Simulation summary

| Crystal | Space group | System | Theory | Remark | Electron work function [eV] |
|---|---|---|---|---|---|
| Nb$_{4}$N$_{5}$ (100) surface | I4/m | 10.2 Å slab | r2SCAN | - | 3.0 |
| ScCo$_{4}$Sb$_{2}$ (100) surface | P4$_{2}$/mnm | 3.6 Å slab | BEEF-vdW | - | 4.4 |
| W$_{3}$Al$_{8}$ (100) surface | C2/m | 13.4 Å slab | PBEsol | - | 4.2 |
| IrNi (10$\bar{1}$0) surface | R$\bar{3}$m | 5.3 Å slab | HSE06 | doubtful | 4.7 |
| RhAu$_{3}$Cu$_{4}$ (100) surface | C2/m | 8.0 Å slab | N12 | - | 4.5 |
| NaCrSe$_{2}$ (11$\bar{2}$0) surface | R3m | 5.6 Å slab | HSE03 | - | 4.6 |
| Zr3Fe2Cu | P4/mmm | (110) surface, 4.4 Å film | r2SCAN | - | 3.8 |
| Nb4InB2P | P-6m2 | (11-20) surface, 4.9 Å film | r2SCAN | - | 4.1 |
| half-Heusler CaAuBi (110) surface | - | 19.4 Å slab | r2SCAN+SOC | - | 3.5 |
| HfZrAg | P4/nmm | (100) surface, 7.7 Å film | r2SCAN | - | 3.4 |
| Sc$_{4}$AgZn$_{2}$Al (10$\bar{1}$0) surface | R$\bar{3}$m | 5.5 Å slab | HSE06 | - | 3.2 |
| TaAlN$_{2}$ (11$\bar{2}$0) surface | P3m1 | 4.7 Å slab | AM05 | - | 3.2 |
| TaCrAlC | - | film with its surfaces parallel to the (10$\bar{1}$0) planes, ca. 8 Å thick, in the ordered crystal's own setting, outermost Al sites occupied by Zr | PBEsol | - | 4.0 |
| TiGa (001) surface | I4$_{1}$/amd | 9.6 Å slab | r2SCAN | - | 3.6 |
| Zr$_{8}$Sn (110) surface | I4/mmm | 6.8 Å slab | HISS | - | 3.8 |
| NbVMn$_{2}$ (110) surface | P4/mmm | 6.2 Å slab | vdW-DF2 | doubtful | 4.8 |